Calculated properties

- 4H-silicon carbide, complex of Al incorporated on the Si sublattice and a C interstitial, 4H polytype, charge 0, spin 1/2, on the quasi-cubic site of Si, about Cs symmetry, nucleus: C with 4 Si at 1.88 to 1.91 Å, 2.72 Å from the atom with the most spin, mean of 2 alike: r2SCAN on HSE06 geometries (remark: in a test radical the isotropic part was over 25% off the all-electron value) A_iso(¹³C) 47.3 MHz, dipolar part of the ¹³C hyperfine interaction, (A∥ − A_iso)/2 4.11 MHz